Calculated properties

Task: estimate the r2SCAN0+SOC result for Ba2ZrTiO6 (Fm-3m, No. 225) ([111] axis strained uniaxially by +1.5%).
Answer: theoretical direct band gap 4.855 eV

Task: estimate the DD-r2SCANH result for Ba4P2FBr (P2/m, No. 10).
Answer: theoretical direct band gap 2.228 eV

Task: estimate the LMBJ result for Ga6AlN7 (R3m, No. 160).
Answer: theoretical direct band gap 3.135 eV

Q: What does DFT-PBEsol give for RbPBr6 (C2/m, No. 12) (under biaxial strain of +3% in the (001) plane, other dimensions fixed)?
A: The theoretical direct band gap is 0.374 eV.

Task: estimate the DFT-HSE06 result for Cu2ZnSnSeTe3 (Cm, No. 8) (+1% equibiaxial strain in (001)) (remark: doubtful).
Answer: theoretical direct band gap 0.549 eV

Task: estimate the GW (G0W0 from r2SCAN) result for CaCd2ZnSe4 (R3m) (at 2 GPa).
Answer: theoretical direct band gap 2.010 eV

Task: estimate the DFT-HSE06 result for In2S2Se (Immm, No. 71) (same cell size and shape as Sc2S2Se).
Answer: theoretical direct band gap 1.563 eV

Q: What does DFT (LDA) give for Cd2Zn2S3Se (Cmm2, No. 35)?
A: The theoretical direct band gap is 1.032 eV.

Q: What does mBEEF give for SnSi5 (P3m1) (+3% biaxial strain in the (0001) plane)?
A: The theoretical direct band gap is 0.634 eV.

Task: estimate the GW (G0W0 from HSE06) result for Zn4As2IBr (I-4, No. 82).
Answer: theoretical direct band gap 2.612 eV

Q: What does ωB97X give for Te2As2S (R-3m) (at 4 GPa)?
A: The theoretical direct band gap is 4.861 eV.

Task: estimate the GLLB-SC result for HfSi3C4 (Amm2, No. 38) (same cell size and shape as TiSi3C4).
Answer: theoretical direct band gap 2.579 eV

Q: What does M08-SO give for BeCdSn2P4 (I-4, No. 82)?
A: The theoretical direct band gap is 3.394 eV.

Q: What does DFT-HSE06 give for LaPbSbO6 (P312, No. 149) (same cell size and shape as LaSnSbO6)?
A: The theoretical direct band gap is 4.184 eV.

Q: What does DFT-HSE06 give for SnSi3O8 (C2/m)?
A: The theoretical direct band gap is 5.452 eV.

Q: What does rVV10 give for LuHBrI (P63mc)?
A: The theoretical direct band gap is 3.240 eV.